1. gaseous B2Cl4, name: diboron tetrachloride: binary-encounter-Bethe (BEB) theory on G0W0 levels//ωB97X-D3(BJ) (remark: not checked against measurements) total ionization cross section at an incident electron energy of 100 eV 15.9 Å², total ionization cross section at an incident electron energy of 200 eV 12.3 Å², total ionization cross section at an incident electron energy of 500 eV 7.01 Å², total ionization cross section at an incident electron energy of 1000 eV 4.20 Å²